DFT results

monoclinic Ga2O3, substitutional phosphorus impurity at the oxygen site, charge 0, spin 1/2, on the O site with 3 Ga at a mean 1.91 Å, about Cs symmetry, nucleus: Ga with 4 O at 1.84 to 1.87 Å, 3.06 Å from the atom with the most spin, mean of 2 alike; HSE06 (remark: this charge is never the stable one; the isotropic part lacks core polarization); ⁶⁹Ga isotropic hyperfine coupling: -28.0 MHz; dipolar hyperfine coupling T(⁶⁹Ga) (A∥ = A_iso + 2T): 1.24 MHz
wurtzite GaN with Mg on 8.33% of the cation sites and O on 8.33% of the anion sites, stress-free, one quasi-random Ga44Mg4N44O4 cell, uniform polarization reversal through the layered hexagonal structure; PBEsol (remark: the same calculation in r2SCAN+rVV10 missed its lab check; real films switch at far lower fields); intrinsic coercive field from the maximum slope of the switching path, forward: 37.1 MV/cm; intrinsic coercive field from the maximum slope of the switching path, backward: 36.9 MV/cm